Simulation summary

Compound  Symmetry  Case  expt.  Method  Calculated band gap E_g [eV]
(100) AgHg2AlS4 surface  No. 121  8.6 Å thin film  -  hybrid DFT (HSE06)  2.46
(11-20) ZrNiCuAl surface  No. 187  10.3 Å thin film  -  DFT (r2SCAN)  0.00
Lu2Rh5B4  No. 69  -  -  HISS+SOC  0.00
(100) Nb6VPd surface  No. 139  11.4 Å thin film  -  DFT (r2SCAN)  0.00
(10-10) Mg6Ir2Rh surface  No. 164  7.8 Å thin film  -  hybrid DFT (HSE06)  0.00
Sc2Se3 (scandium sesquiselenide)  No. 11  (010)-oriented surface, 13.3 Å thin film  bulk Sc2Se3 (Fddd): band gap 2.13 eV  HISS  2.45
(010) Sc6AsS5 surface  No. 12  11.0 Å thin film  -  hybrid DFT (HSE06)  0.00
Ti2MoAl3  No. 65  -  -  DFT (r2SCAN)  0.00